First-principles data

vdW-DF3-opt2 run on ordered Na0.75Li0.25Se in Amm2, No. 38 finished: volume = 27.4 Å³ per atom
DFT-PBEsol run on MnFe2 in Fmmm finished: lattice constant a = 2.760 Å, lattice constant b = 3.914 Å, lattice constant c = 11.90 Å, density = 8.610 g/cm³, mean distance to the nearest neighbour = 2.394 Å, shortest distance from Mn to its first shell of neighbours = 2.394 Å
DFT-PBEsol run on wurtzite cadmium selenide, sheared by +6.75% between the [0001] and [11-20] axes finished: energy relative to the unstrained cell = 5.130 meV/atom, shear stress = 0.868 GPa
optB86b-vdW+U run on C4H12CuN2O4 in P2_1/c, No. 14, P = 1 GPa (remark: doubtful) finished: hole mass (harmonic mean over directions) = 4.423 m_e
DFT (LDA) run on ordered Sn0.25Ge0.75S in Pmmm, No. 47, P = 1.5 GPa finished: volume = 19.3 Å³ per atom
DFT-r2SCAN run on In2BAs3 in I4/mmm finished: density = 6.332 g/cm³, mean distance to the nearest neighbour = 2.396 Å, lattice constant a = 3.716 Å, lattice constant c = 17.67 Å, mean distance from the B site to its 6 nearest neighbours = 2.413 Å
DFT-PBEsol run on BeCd4Te5 in I-4 finished: lowest optical phonon at the zone centre (negative if imaginary) = 43.70 cm⁻¹
DFT-r2SCAN run on Pb3CdS4 in P4/mmm, No. 123 finished: lattice constant a = 4.167 Å, lattice constant c = 11.63 Å, density = 7.088 g/cm³, mean distance to the nearest neighbour = 2.792 Å
DFT-HSE06 run on LuScSe2 in P-3m1 finished: density of states within about 0.4 eV of the Fermi level = 0.303 states/eV per atom
DFT-r2SCAN run on Li4Pb2S5O in Cm, No. 8 finished: hole mass (harmonic mean over directions) = 1.336 m_e
rev-vdW-DF2 run on BaPbBr in R-3m, No. 166, lattice fixed to that of BaPbI finished: elastic constant C11 = 28.92 GPa, elastic constant C12 = 11.42 GPa, elastic constant C13 = -1.73 GPa, elastic constant C33 = -7.65 GPa, elastic constant C44 = 2.50 GPa
DFT-r2SCAN run on Li4HfS4 in I-42m, No. 121 finished: elastic constant C13 = 17.20 GPa, elastic constant C33 = 32.03 GPa, elastic constant C44 = 12.80 GPa, Poisson's ratio (Hill average) = 0.265, longitudinal speed of sound in a polycrystal = 4.053 km/s, transverse speed of sound in a polycrystal = 2.293 km/s
N12 run on AgHgAl2O4 in P-6m2, No. 187 finished: density of states within about 0.2 eV of the Fermi level = 0.419 states/eV per atom
PET-OMat-S (machine-learned potential) run on Ca2Pt2Hg in Immm, No. 71, lattice fixed to that of Ca2Pt2Zn finished: bulk modulus = 106 GPa
PET-OMat-S (machine-learned potential) run on Cr5Co in Cmmm, No. 65 (remark: without LO-TO splitting) finished: highest zone-center phonon = 309 cm⁻¹
DFT-PBEsol run on Hf8Ru3Zn in P4/mmm finished: elastic constant C33 = 199.7 GPa, elastic constant C44 = 84.65 GPa, Poisson's ratio (Hill average) = 0.286, longitudinal speed of sound in a polycrystal = 4.277 km/s, transverse speed of sound in a polycrystal = 2.343 km/s, elastic Debye temperature = 295.3 K
HSE06+D3 run on C18H10Cl2O2Se2 in P-1, No. 2 finished: theoretical band gap = 1.93 eV
DFT-r2SCAN run on lead metatantalate in Pmma, No. 51 finished: volume = 14.4 Å³ per atom
DFT-HSE06 run on cubic perovskite sodium tantalate (remark: doubtful) finished: hole mass (harmonic mean over directions) = 1.518 m_e
DFT-HSE06 run on scheelite-type barium tungstate, ε_[001] = -3.6%, uniaxial finished: mean transverse strain = 1.066 %
DFT-HSE06 run on In2AlGaSe4 in P1 finished: theoretical band gap = 0.70 eV
DFT-PBEsol run on Ni4Cu3Zn in I4/mmm, -0.8% biaxial strain in the (100) plane finished: volume = 10.9 Å³ per atom
M08-SO run on iron disilicide in Cmce, No. 64, P = 6 GPa finished: theoretical smallest direct gap = 4.067 eV; vs measured: FeSi2 (β, Cmce) at ambient pressure: smallest direct gap 0.87 eV (298 K, optical measurements)
DFT-HSE06 run on LiYbTe2 in P4/mmm finished: energy relative to the R-3m order = 105.5 meV/atom
MACE-MPA-0 (machine-learned potential) run on Rb2KAs in P63/mmc, +0.5% biaxial strain in the (0001) plane finished: energy relative to the unstrained cell = 0.230 meV/atom, mean in-plane stress, positive in tension = 0.170 GPa
DFT-PBEsol run on FeNiPt6 in I4/mmm, No. 139 finished: magnetic moment = 0.72 μB per atom
SevenNet-0 (machine-learned potential) run on SrZrBiSbO8 in Cm finished: formation energy = -1.97 eV per atom
WC run on BiAlO3 in P2_1/m, No. 11 (remark: doubtful: it includes the strain energy of another functional's geometry) finished: formation energy = -2.11 eV per atom
DFT-r2SCAN run on Ta2Se5 in C2/c, No. 15 finished: density = 7.219 g/cm³, mean distance to the nearest neighbour = 2.435 Å, lattice constant a = 15.77 Å, lattice constant b = 6.558 Å, lattice constant c = 6.960 Å, β of the conventional cell = 104.7 °
r2SCAN+D3(BJ) run on C12H16Cl4N2O6Pt in P-1, No. 2, P = 2 GPa finished: lowest optical phonon at the zone centre (negative if imaginary) = 52.35 cm⁻¹
DFT-r2SCAN run on Nb2Co3Cu in R-3m, No. 166, (10-10)-plane biaxial strain: +2%, cell clamped out of plane finished: mean distance to the nearest neighbour = 2.526 Å, shortest distance from Nb to its first shell of neighbours = 2.789 Å, longest distance from Nb to its first shell of neighbours = 2.962 Å
rVV10 run on ordered HfS1.5Te0.5 in P3m1, No. 156 finished: elastic constant C33 = 42.64 GPa, elastic constant C44 = 9.77 GPa, Poisson's ratio (Hill average) = 0.245